First-principles data

Calculations on the (1 1 0) surface of WTaSi4 [P4/mmm, No. 123] (6.8 Å thick film) with MS0 yield a density of states within about 0.2 eV of the Fermi level of 0.681 states/eV per atom.

With r2SCAN-L, we obtain for Ga2Mo2Ti [P4/mbm, No. 127] a density of states within about 0.2 eV of the Fermi level of 0.382 states/eV per atom.

With DFT-PBEsol, we obtain for the (10-10) surface of Al3PdSc3Si2 [P-62m, No. 189] (5.7 Å thick film) a density of states within about 0.2 eV of the Fermi level of 0.419 states/eV per atom.

Calculations on the (10-10) surface of Ba2Pt2Al [R-3m] (7.5 Å film) with SCAN+rVV10 yield a density of states within about 0.2 eV of the Fermi level of 0.586 states/eV per atom.